Q: What does r²SCAN ΔSCF on r²SCAN+rVV10 geometries give for a C atom (bonded to H, 2 C and Ru, and to Hf of the surface) of intact adsorbed Ru(EtCp)2 on amorphous HfO₂ with a surface fluorine density of 6.7 nm⁻² (coverage 0.84 × 10¹⁴ cm⁻²) (remark: not checked against measurements; one small patch, and a learned potential made the glass; the surface is metastable, as it has a lower form)?
A: The core-level C 1s binding-energy shift (relative to C bonded to H, 2 C and Ru in gaseous Ru(EtCp)2, 1.43, 1.43 and 2.18 Å from its heavy neighbours) is 0.37 eV, the initial-state part of the C 1s shift (relative to C bonded to H, 2 C and Ru in gaseous Ru(EtCp)2, 1.43, 1.43 and 2.18 Å from its heavy neighbours) is 1.40 eV and the final-state (screening) part of the C 1s shift (relative to C bonded to H, 2 C and Ru in gaseous Ru(EtCp)2, 1.43, 1.43 and 2.18 Å from its heavy neighbours) is -1.03 eV.

Task: estimate the rev-vdW-DF2 result for the band of the torsion of CH3 bonded to three Ru (2 modes per cell) at the reacting site before the step AlMe2* → AlMe* + Me* (earlier: AlMe3 monomer dissociates at its bond to Me) on bare ruthenium (0001) substrate (slab model with a cell area of 1.0 nm²) (remark: not checked against measurements; one Me had left the Al atom beforehand, which the equation doesn't show; other bonds also changed, which the equation doesn't show).
Answer: out-of-plane IR intensity per cell 0.0 km/mol

Q: What does HSE06 at r²SCAN's lattice give for Be at the Ga position in GaSb (charge -1, Td symmetry, local vibrational mode: the only one, 3-fold degenerate)?
A: The harmonic mode frequency ω (64-site supercell, Brillouin zone sampled at one point) is 430 cm^-1.

Q: What does LAK with a full core hole on r²SCAN geometries give for an O atom (neighbours Zn at 1.99 Å (which has 5 O), In at 2.18 Å (5 O), In at 2.24 Å (5 O), In at 2.26 Å (6 O)) in amorphous In-Ga-Zn-O (In:Ga:Zn = 2:1:2) (quenched structure 6, no defects, broadening of 1 eV, energy axis shifted so the ZnO peak matches experiment) (remark: such values missed their lab check; a learned potential made the glass)?
A: The O K-edge XANES onset energy at σ = 0.25 Mb is 531.35 eV, the centroid energy of the O K-edge absorption spectrum between 528 and 548 eV is 538.35 eV, the O K-edge NEXAFS peak position (1st of 4) is 533.3 eV, the O K-edge absorption peak energy (2nd of 4 peaks) is 539.8 eV, the position of the 3rd of 4 oxygen K-edge X-ray absorption peaks is 543.6 eV and the O K-edge XAS peak position (4th of 4 peaks) is 545.8 eV.

Task: estimate the LAK ΔSCF on r²SCAN geometries result for a Ga atom (neighbours O at 1.85, 1.85, 1.85 and 1.87 Å; nearest metal Zn at 3.10 Å; 3.13 Å from the defect) at interstitial H (charge +1; as a hydroxyl; nearest metals Ga at 2.4 Å, Zn at 2.6 Å, In at 3.0 Å, Ga at 3.1 Å and Zn at 3.3 Å) in amorphous In-Ga-Zn-O (In:Ga:Zn = 1:3:2) (remark: not checked against measurements; a learned potential made the glass; without the cell's charged background, about 0.2 eV higher per unit of positive charge).
Answer: Ga 2p chemical shift in binding energy, referenced to the average of all Ga sites in the defect-free film 0.37 eV

Task: estimate the r²SCAN+rVV10 result for In/Lu co-doped rocksalt AlN with 8.33% In and 8.33% Lu on the cation sites (0 GPa, Al₄₀In₄Lu₄N₄₈ quasirandom supercell, single configuration).
Answer: effective coordination number around Al 5.8, average first-shell bond length of Al 2.051 Å, effective coordination number around Lu 5.9, average first-shell bond length of Lu 2.212 Å, effective coordination number around In 5.8 and average first-shell bond length of In 2.190 Å

Task: estimate the r²SCAN+rVV10 result for the TiN/o-Hf₀.₅Zr₀.₅O₂/TiN stack in short circuit ((001)-oriented Pca2_1 film, Ti-terminated (111) electrodes) (8 cation planes thick, ordered alloy, rock-salt TiN strained to fit the film, abrupt single-domain model, polarization counted from cubic fluorite, with Nb in place of the metal of the electrode's first plane at its top interface, polarized away from the top interface, at the interface that the polarization points toward) (remark: not checked against measurements; the film became distorted at an interface; the film reconstructed here).
Answer: areal number density of film Zr to electrode Ti contacts 13.9 per nm², minimum d(Zr–Ti) across the interface (film Zr, electrode Ti) 2.89 Å and average Zr–Ti contact length (Zr in the film, Ti in the electrode) 3.37 Å

Q: What does LAK on r²SCAN geometries give for the F-43m InP host with gallium incorporated at 3.12% of the indium lattice positions (6.1×10²⁰ cm⁻³) (periodic doping, neutral charge state, lattice vectors held at pristine r2SCAN+rVV10 values, SOC off) (remark: not checked against measurements)?
A: The dopant scattering strength for electrons 0.90 eV from the band edge at scattering vector 0.93 Å⁻¹, as rms matrix element times cell volume is 73 eV Å³.

Q: What does DFT-HSE06 give for interstitial oxygen near the interface between amorphous HfO₂ and the underlying amorphous SiO₂ (distance to interface 1 = 6.0 Å, in a-HfO₂, CN(O) = 2 at q = +2, CN(Hf) = 3 at q = -2) (remark: one site in one model; shallow levels aren't counted; includes a wider rearrangement of the stack; the defect moves or rebonds away from this site; its depth differs with its charge)?
A: The thermodynamically stable charge state with EF at the valence band maximum of amorphous HfO₂ is 2 e and the most stable charge state when EF lies at the CBM of a-HfO₂ is -2 e.

Q: What does RPBE//rev-vdW-DF2 give for Al(CH₃)₂ on the Al-terminated RuAl(100) surface bearing 2.5 acetylacetonate ligands per nm² (1.61 nm² cell, acac: acetylacetonate) (remark: the same calculation in rev-vdW-DF2 missed its lab check on clean surfaces)?
A: The ΔEf (vs. Al(s), CH₄(g), H₂(g)) is 2.08 eV.

Task: estimate the r²SCAN on HSE06 geometries result for the complex formed by a C-on-Si antisite and Sc at the Si position in 4H-CSi (space group P6₃mc) (4H polytype, charge 0, spin 1/2, on the hexagonal site of Si and the quasi-cubic site of Si, about Cs symmetry, nucleus: C with 3 C at 1.41 to 1.55 Å, part of the defect, 2.74 Å from the atom with the most spin) (remark: in a test radical the isotropic part was over 25% off the all-electron value).
Answer: ¹³C isotropic hyperfine parameter a_iso 6.17 MHz and anisotropic ¹³C HFC A_aniso (A∥ = A_iso + 2A_aniso) -2.68 MHz

Q: What does r²SCAN+rVV10 give for a rearranged form of bare monoclinic ZrO2(001), after replacing 2.8 O per nm² by S (1.07 nm² cell) (remark: from a provisional projection)?
A: The mean S-Zr ICOHP for added S bonded to 2 Zr is -4.44 eV and the ICOBI-derived mean bond order of S–Zr bonds formed by added S having 2 Zr in the first coordination shell is 0.88.

Q: What does harmonic transition-state theory on RPBE//rev-vdW-DF2 give for the reaction Mo(CH2CHCH2)Cp(CO)2* → Mo(CH2CCH2)Cp(CO)2* + H* on Mo(321) precovered with 1.8 (Cp) per nm² (periodic surface cell of 1.67 square nanometres) (remark: may be too fast, as any rise to the separated fragments isn't counted)?
A: The decadic logarithm of the reactive sticking coefficient at 300 °C in the absence of blocking by the layer is -3.7.

Task: estimate the LAK on r²SCAN geometries result for a Zn atom (bonded to 4 O; to 5 O without the defect; 3.91 Å from the defect) at two interstitial H from a split H2 (charge 0; as one H on metal and a hydroxyl; the metals nearest to either H are Zn at 1.7 Å, Zn at 1.8 Å, Ga at 2.3 Å, Zn at 2.5 Å and In at 2.7 Å) in amorphous In-Ga-Zn-O (In:Ga:Zn = 1:3:6) (remark: such values missed their lab check; a learned potential made the glass).
Answer: C_Q(⁶⁷Zn) 48.6 MHz

Q: What does r²SCAN+rVV10 give for the etch step *NH2 + *NH → *N + NH3(g) (NH3 forming from NH2 and a neighbouring NH; once the site has reacted with 3 HF) on bare TiN(100) (1.16 nm² cell) (remark: not checked against measurements; a higher saddle may lie on the way; the initial surface may have a lower form; the reference surface relaxed to a lower form; the saddle covers only a later part of the step; the saddle covers only part of the step)?
A: The Ea,rev (from the adsorbed products) is 1.45 eV.

Task: estimate the HSE06-D3(BJ)//r²SCAN+rVV10 result for the etch step (*O)3SiF + HCl(g) → (*O)2SiClF + *OH (HCl breaking the Si-O back bond) on α-quartz SiO₂(101̄0) with a vicinal silanol density of 7.6 nm⁻² (lateral cell size: 1.31 nm²) (remark: r2SCAN+rVV10 missed its lab check on barriers).
Answer: activation energy from the adsorbed state 2.13 eV, TS energy relative to isolated reactants 1.62 eV and reverse activation energy 1.41 eV

Task: estimate the r²SCAN+rVV10 result for the band of the C-C stretch of CH bonded to two C and Ir (mixed with the bend of CH bonded to two C and Ir; the 2nd highest in wavenumber of 3 such; one mode per cell) at the reacting site after the step RuCp2 → Ru(C5H5)* + C5H5* on bare iridium (111) substrate (slab model with a cell area of 1.0 nm²) (remark: such values missed their lab check in r2SCAN+rVV10; the product may have lower forms).
Answer: band position (harmonic approximation) 1275 cm^-1

Q: What does DFT-r2SCAN give for the complex formed by C at the O position and an O vacancy defect in sapphire (Al₂O₃) (total magnetic moment 1 μB for q = +3 and 0 μB for q = +2) (remark: it has rearranged away from the named sites; one charge is never the lowest (negative U); such energies were too low in their lab check)?
A: The vertical photoluminescence energy for electron capture at charge +3 is 4.15 eV and the E_opt (vertical), hole photoionization to the valence band from charge +3 is 3.00 eV.

Q: What does DFT-HSE06 give for an N vacancy near the interface of Si3N4 on the polar faces of GaN (3.7 Å into the amorphous Si3N4 from interface 2, the N face, (000-1), of GaN against Si3N4, at a site bonded to 3 Si) (remark: one site in one model; includes a wider rearrangement of the stack; not converged with the cell's size; this method missed its lab check; includes rebonding)?
A: The ΔQ = (Σ mi ΔR_i²)^½ between charge states +3 and +2 is 5.9 amu^½ Å.

Task: estimate the PBEsol ΔSCF on r²SCAN+rVV10 geometries result for an O atom (bonded to H and C, and to La of the surface; accepting 2 H bonds from O, donating an H bond to O) of intact adsorbed iPrOH on hydroxylated (0001) slab of hexagonal La₂O₃ (OH coverage: 10.0 nm⁻²) (coverage 0.83 × 10¹⁴ cm⁻²) (remark: not checked against measurements; one of several forms of this termination; the surface is metastable, as it has a lower form; a little less sure, as it converged slowly).
Answer: core-level O 1s binding-energy shift relative to O bonded to H and C in gaseous iPrOH -2.69 eV

Task: estimate the rev-vdW-DF2 result for subsurface interstitial S under the Si/Ti-terminated C54-TiSi₂(131) surface (axes a < b < c, 1.4 S atoms/nm², most stable site 2.15–4.3 Å below the surface) (remark: a host atom moved far off its site; metastable, as a structure with a displaced host atom lies over 1 eV lower).
Answer: height h of S above the top atoms of the bare surface -3.51 Å, shortest d(S–Ti) 2.22 Å, shortest d(S–Si) 2.38 Å and Bader effective charge of S -1.16 e

Task: estimate the r²SCAN+rVV10 result for monoclinic (P21/c) ZrO2 with Al on 6.25% of the cation sites and Cl on 3.12% of the anion sites (stress-free, one quasi-random Zr30Al2O62Cl2 cell) (remark: not checked against measurements).
Answer: direction-averaged optical permittivity 4.79

Task: estimate the DFT-r2SCAN result for BeTe (space group F4̄3m) (pure shear stress on the (111) plane in the [11̄0] direction).
Answer: modulus of rigidity at low strain 36 GPa

Task: estimate the HSE06 on r²SCAN geometries result for a Ga atom (bonded to 5 O; 3.91 Å from the defect) at an O vacancy holding two H (charge +2; as one H on metal and a hydroxyl; the missing O was bonded to 1 In, 2 Ga and 1 Zn; nearest metals Ga at 1.8 Å, Ga at 2.3 Å, In at 2.4 Å, Zn at 2.8 Å and Ga at 3.4 Å) in amorphous In-Ga-Zn-O (In:Ga:Zn = 2:3:1) (remark: such values missed their lab check; a learned potential made the glass).
Answer: C_Q(⁷¹Ga) -13.2 MHz

Task: estimate the r²SCAN+rVV10 result for a short-circuited Zr(0001)/wurtzite Al₀.₇₅Y₀.₂₅N(0001)/Zr(0001) capacitor (8 cation layers thick, ordered alloy with zigzag minority-cation chains, hcp Zr strained to match the film, single domain) (remark: not checked against measurements; an interface reacted).
Answer: perpendicular strain ε⊥ at the centre of the film, measured from bulk with the same in-plane lattice 0.3 %

Task: estimate the r²SCAN with a full core hole result for an O atom (of a hydroxyl; neighbours Zn at 1.92 Å (which has 4 O), Zn at 2.11 Å (4 O), Zn at 2.21 Å (4 O); H at 0.976 Å; 0.98 Å from the defect) at interstitial H (charge +1; as a hydroxyl; nearest metals Zn at 2.4 Å, Zn at 2.4 Å, Zn at 2.4 Å, Zn at 2.7 Å and Ga at 2.7 Å) in amorphous Ga-Zn oxide (Ga:Zn = 1:1) (1 eV broadening, energy scale calibrated to ZnO's measured peak) (remark: not checked against measurements; a learned potential made the glass).
Answer: O K-edge XAS peak cross-section (1st of 2 peaks) 1.55 Mb and σ_abs at O K-edge peak 2 of 2 0.95 Mb

Task: estimate the DFT-r2SCAN result for Si3Ge (P-4m2) with Bi on 1.56% of the Ge sites (1.9×10²⁰ cm⁻³) (ordered alloy, periodic array of neutral dopants, at the undoped r2SCAN lattice, no spin-orbit coupling) (remark: not checked against measurements).
Answer: free-electron-to-donor ratio n/ND 1

Q: What does binary-encounter-Bethe (BEB) theory on G0W0 levels//ωB97X-D3(BJ) give for gaseous SiF2(NH3) (name: amminedifluorosilicon) (remark: not checked against measurements)?
A: The electron energy at the peak of the ionisation cross section is 88 eV.

Task: estimate the r²SCAN+rVV10 result for the ligand transfer O* + Hacnac → O-H* + acnac* (acnac = 4-iminopent-2-en-2-olate), which hands acnac to a top Mg atom (originally bonded to 5 O) on adsorbate-free MgO(100) (in-plane supercell area: 1.41 nm2) (remark: not checked against measurements; the ligand ends on another atom).
Answer: activation energy from the adsorbed state 0.36 eV, transition state energy with respect to the separated reactants -0.79 eV, reverse activation energy 0.10 eV and effective activation energy Ea,eff (largest uphill climb from any state to a later one) 0.36 eV

Q: What does LAK on r²SCAN geometries give for an O atom (bonded to 1 In and 2 Zn at 1.88 to 2.05 Å) in indium zinc oxide (amorphous, 2 In per 1 Zn) (quenched sample no. 8, free of defects) (remark: such values missed their lab check; a learned potential made the glass)?
A: The ¹⁷O quadrupolar coupling constant C_Q is 4.32 MHz.

Q: What does rev-vdW-DF2//r²SCAN+rVV10 give for acetic acid adsorbed on AlN(10-10), with one OH on each top Al and one H on each top N (coverage 1.08 per nm², intact) (remark: not checked against measurements; the surface is metastable, as it has a lower form)?
A: The adsorption energy, negative when adsorption is favourable is -0.78 eV.

Q: What does DFT-HSE06 give for a near-interface Si-O bond in HfO₂/SiO₂ on Si(110) (1.0 Å into the amorphous SiO2 from interface 1, the upper (110) face of Si against SiO2, total charge 0, reaction: among the atoms of Si-O + H2, a step that breaks H-H and forms O-H and Si-H) (remark: one path at one site in one model; a more direct path may be much lower; may include a change elsewhere in the stack; the reactants have a lower arrangement; not checked against measurements)?
A: The forward energy barrier is 1.33 eV.